CHGNet 0.3.0 (machine-learned potential) run on trigonal Pb6S5Se [No. 164], +1.5% biaxial strain in the (0001) plane finished: volume = 27.8 Å³/atom
bond-order (force field) run on wurtzite ZnTe [No. 186], +1.6% biaxial strain in the (0001) plane finished: energy relative to the unstrained cell = 4.089 meV/atom, mean in-plane stress, positive in tension = 1.446 GPa
WC run on beta-LiAl [Fd-3m], +1% uniaxial strain along [001] finished: density of states within about 0.2 eV of the Fermi level = 0.171 states/eV per atom, mean Fermi velocity = 5.671 10⁵ m/s
r2SCAN run on tetragonal Y2Hf2O5Se2 [No. 139], at 4 GPa finished: electron effective mass = 0.51 m_e